{"formula": "Hf5Ti3Ru2", "sg": "No. 1", "xc": "r2SCAN meta-GGA", "mean distance from Hf to its 14 nearest neighbours [Å]": 3.102}